Calculated properties

At the r2SCAN meta-GGA level, P substituting for Mo at the (114)[1-10] symmetric tilt grain boundary in C11b MoSi2 (most stable site, one solute atom per 0.81 nm²) shows a nearest Si neighbour distance from the P solute of 2.20 Å, a nearest Mo neighbour distance from the P solute of 2.59 Å, an atoms-in-molecules (AIM) charge of the P solute atom of -1.49 e and a Voronoi volume VV of solute P of 14.1 Å^3.